Computed values

The reaction O-HfBr3* + H2S → O-HfBr2(SH)* + HBr (co-reactant's ligand exchange; following O-H* + HfBr4 → O-HfBr3* + HBr; the grafted Hf is bonded to one O and one OH of the surface) on α-cristobalite SiO2(101) with 4.9 single silanols per nm² (1.63 nm² cell) was studied in HSE06-D3(BJ)//r2SCAN+rVV10 (remark: not checked against measurements), where its adsorption energy before reaction (negative if bound) equals -0.52 eV, its reaction energy from separated reactants to separated products equals 0.67 eV, its E_rxn at the most stable site found (separated products vs. separated reactants) equals 0.59 eV, its energy of the adsorbed products relative to the separated reactants, before desorption equals 0.28 eV and its product desorption energy equals 0.39 eV.
The etch step (*Si)(*SiH)2SiH + HCl(g) → (*Si)(*SiH)2SiCl + H2(g) (HCl replacing H) on H-covered Si(110) with one adatom bound to each topmost Si (lateral cell size: 1.25 nm²) was studied in rev-vdW-DF2//r2SCAN+rVV10 (remark: not checked against measurements), where its reactant adsorption energy (negative if bound) equals -0.14 eV, its reaction energy from separated reactants to separated products equals -0.85 eV and its reaction energy before product desorption (relative to isolated reactants) equals -0.10 eV.
Within ωB97M-V//r2SCAN+rVV10, the reaction Si-H* + AlMe3 → Si-AlMe2* + CH4 (ligand exchange on a hydrogen-ended surface) on H/Si0.5Ge0.5(100)-(2×1) with 1 H on every dimer atom (1.22 nm² simulation cell) (remark: not checked against measurements; one random arrangement of the alloy) is found to have an adsorption energy before reaction (negative if bound) of -0.57 eV, a reaction energy from separated reactants to separated products of -0.63 eV, an energy of the adsorbed products relative to the separated reactants, before desorption of -0.87 eV and a product desorption energy of 0.25 eV.